Computed values

## SnInF3 [Cm, #8], hole transport
r²SCAN + spin-orbit coupling results
maximum S²σ/τ at room temperature: 4.8 ×10¹⁰ W/(m K² s)
maximum S²σ/τ at 600 K: 13 ×10¹⁰ W/(m K² s)
maximum S²σ/τ at 900 K: 24 ×10¹⁰ W/(m K² s)

## Zn2BO4H [P21, #4]
r2SCAN results
calculated E_g (nonpolar reference): 2.84 eV

## RhYCa3O6 [R-3c, #167]
r2SCAN results
band center of the strongest IR absorption: 403 cm⁻¹
intensity of the strongest infrared line: 1440 km/mol
total integrated IR intensity: 7453 km/mol
highest LO frequency of the IR-active modes: 638 cm⁻¹

## RuSnCaO6 [P-31c, #163]
r2SCAN results
remark: without LO-TO splitting
top zone-centre optical mode: 686 cm⁻¹

## AlPd2 [Pnma, #62], 600 K
r2SCAN results
remark: metallic, and in good metals electrons carry most of the heat; the lattice part leaves out scattering by electrons, so may be too high
κ_lat (a axis): 1.6 W/m-K
LTC along the b-axis: 1.9 W/m-K
lattice thermal conductivity along the c axis: 1.7 W/m-K

## BaCaSnSb2 [Cmc21], at 300 K
r²SCAN+rVV10 results
median phonon mean free path for heat conduction: 14 nm
median v_g of heat-carrying phonons: 1.5 km/s
median relaxation time τ of the heat carriers: 8.4 ps

## Sr3Cu2O5 [Immm], at 300 K
r2SCAN results
frequency at which the normalised accumulated lattice thermal conductivity reaches 50%: 77 cm⁻¹
frequency at which the normalised accumulated lattice thermal conductivity reaches 90%: 218 cm⁻¹

## CrMn2Se6 [C2/m, #12], 300 K
r²SCAN+rVV10 results
remark: metallic, and in good metals electrons carry most of the heat; the lattice part leaves out scattering by electrons, so may be too high
κ_lat (a axis): 8.2 W/m-K
LTC along the b-axis: 18 W/m-K
lattice thermal conductivity along the c axis: 6.9 W/m-K

## CuGd2KS4 [Cmcm, #63]
r²SCAN and PBEsol results
band center of the strongest IR absorption: 188 cm⁻¹
intensity of the strongest infrared line: 1043 km/mol
total integrated IR intensity: 3041 km/mol
highest LO frequency of the IR-active modes: 328 cm⁻¹

## K3Ce(PO4)2 [P21/m]
r²SCAN+U results
remark: has imaginary modes; without LO-TO splitting
top zone-centre optical mode: 1104 cm⁻¹

## C8H6CdClN3O3S [P21, #4], conduction electrons
r²SCAN + spin-orbit coupling results
remark: The electrons are so heavy that they may hop rather than move in bands, which the calculation assumes
maximum S²σ/τ at room temperature: 4.2 ×10¹⁰ W/(m K² s)
maximum S²σ/τ at 600 K: 4.3 ×10¹⁰ W/(m K² s)
maximum S²σ/τ at 900 K: 3.6 ×10¹⁰ W/(m K² s)

## GaSiAsSe [P3m1, #156], 300 K
r²SCAN+rVV10 results
ω at 50% κ_ph accumulation (100 nm grains): 81 cm⁻¹
ω at 90% κ_ph accumulation (100 nm grains): 137 cm⁻¹

## In2MnZnF6 [Fm-3m, #225]
r²SCAN+U results
remark: has imaginary modes; without LO-TO splitting
top zone-centre optical mode: 475 cm⁻¹

## ZrSrSi3O9 [P-6c2, #188], 300 K
r2SCAN results
force from third-order IFCs as % of that from second-order IFCs at classical thermal displacements: 13
4ph percentage of the scattering rate of heat-carrying modes: 8
percentage of κ_lat carried by phonon coherences: 14

## calcium thiogallate (CaGa2S4) [Cccm, #66], 300 K
r2SCAN results
κ_lat (a axis): 5.4 W/m-K
LTC along the b-axis: 2.0 W/m-K
lattice thermal conductivity along the c axis: 1.9 W/m-K

## CdHg2Te3 [Cc, #9]
r²SCAN + spin-orbit coupling results
remark: The undoped crystal's own electrons and holes change the coefficient by 10 μV/K or more up to 10¹⁹ per cm³ at 300 K, up to 10¹⁹ at 600 K and up to 10²⁰ at 900 K, and the second set's often at heavier doping and lower temperature too. Those values, of which some even have their sign reversed, hang on the gap, and on giving electrons and holes the same relaxation time. r2SCAN can close a real gap. HSE06 gives these bands a gap of 0.18 eV
undoped σ/τ along the least conducting axis at room temperature: 0.46 ×10¹⁸ per Ω m s
undoped σ/τ along the least conducting axis at 600 K: 1.2 ×10¹⁸ per Ω m s
undoped σ/τ along the least conducting axis at 900 K: 2.2 ×10¹⁸ per Ω m s

## Be2TeS [I-42d]
r2SCAN results
largest squared electromechanical coupling factor for thickness-shear vibration: 1.5 %
maximum clamped-film piezoelectric constant e_31,f: 0.27 C m⁻²
energy harvesting figure of merit in the optimum orientation: 1.0 GPa

## sodium orthoantimonate (Na3SbO4) [P2/c, #13], conduction electrons
HSE06 + spin-orbit coupling results
300 K Seebeck coefficient when doped to 1e+18 carriers per cubic centimeter: -376 μV/K
300 K Seebeck coefficient when doped to 1e+19 carriers per cubic centimeter: -188 μV/K
300 K Seebeck coefficient when doped to 1e+20 carriers per cubic centimeter: -56 μV/K

## ordered BeSnAs0.5P1.5 [C2, #5], conduction electrons
r²SCAN + spin-orbit coupling results
remark: The undoped crystal's own electrons and holes change the coefficient by 10 μV/K or more up to 10¹⁸ per cm³ at 900 K, and the second set's often at heavier doping and lower temperature too. Those values hang on the gap, and on giving electrons and holes the same relaxation time. r2SCAN usually makes a gap too narrow. HSE06 gives these bands a gap of 1.44 eV
300 K Seebeck coefficient when doped to 1e+18 carriers per cubic centimeter: -456 μV/K
300 K Seebeck coefficient when doped to 1e+19 carriers per cubic centimeter: -262 μV/K
300 K Seebeck coefficient when doped to 1e+20 carriers per cubic centimeter: -97 μV/K
300 K Seebeck coefficient when doped to 1e+21 carriers per cubic centimeter: -39 μV/K

## C2H6MnO6P2 [P-1, #2]
r²SCAN+rVV10 results
remark: without LO-TO splitting
top zone-centre optical mode: 3099 cm⁻¹

## Hf3GeO8 [I-42m, #121]
r2SCAN results
n (E ⊥ c): 2.152
n_c: 2.074

## ScCoC2 [P4/nmm]
r2SCAN results
√⟨u²⟩ per Cartesian component for Sc at 0 K: 0.041 Å
√⟨u²⟩ per Cartesian component for Co at 0 K: 0.036 Å
√⟨u²⟩ per Cartesian component for C at 0 K: 0.053 Å

## AlScTeO6 [P-31c, #163], conduction electrons
r²SCAN + spin-orbit coupling results
600 K Seebeck coefficient when doped to 1e+18 carriers per cubic centimeter: -710 μV/K
600 K Seebeck coefficient when doped to 1e+19 carriers per cubic centimeter: -512 μV/K
600 K Seebeck coefficient when doped to 1e+20 carriers per cubic centimeter: -316 μV/K
600 K Seebeck coefficient when doped to 1e+21 carriers per cubic centimeter: -137 μV/K

## CrPdSbO6 [P42nm, #102]
r²SCAN+U and PBEsol+U results
remark: signs depend on the cell's orientation
piezoelectric coefficient d15: -0.3 pC/N
piezoelectric coefficient d31: 0.0 pC/N
piezoelectric coefficient d33: 0.2 pC/N